First-principles data

HCl on Al/Ru-terminated RuAl(110)
functional: rev-vdW-DF2
minimum bond length from adsorbed-species chlorine to surface ruthenium: 2.58 angstrom
Cl-H bond length of the adsorbed species: 1.30 angstrom